{"formula": "[Ag(HSO4)(H2O)3] (solvent: water)", "case": "roughly tetrahedral, singlet, ligand bound by 1 sulfuryl O, protonated at sulfuryl O; ligand, in any protonation state: sulfate", "xc": "B3LYP-D4/C-PCM with 12 explicit outer waters", "mean bond length from Ag to the ligand's sulfuryl O [Å]": 2.647, "average Ag–OH₂ bond length [Å]": 2.384, "number of hydrogen bonds accepted from the solute by outer-shell water molecules": 5, "no. of H-bonds accepted from outer H₂O": 4}